DFT results

According to r2SCAN meta-GGA, a B–Ga defect pair (B(Si)–Ga(Si)) in diamond cubic silicon (space group Fd-3m) has a binding energy (B(Si)^{-} + Ga(Si)^{-} ⇌ (B(Si)–Ga(Si))^{2-}, isolated defects minus complex) of -0.42 eV.
At the DD-RSH-CAM level, H in an interstitial position (H(i)) in Sb2AsS2 (space group C2/m) shows a trap level E_t − E_v (+/0) of 0.55 eV and a trap depth E_c − E_t (+/0) of 0.00 eV.
According to r2SCAN meta-GGA, the (10-10) ordered Ga0.5Al0.5N surface (space group P3m1) (AlN termination above GaN, from the bulk band edges) has an ionization potential (IP) of 6.0 eV.
At the r2SCAN meta-GGA level, the (001) IrGe2 surface (space group C2/m) (Ge termination above Ir) shows an E_vac − E_F of 5.0 eV.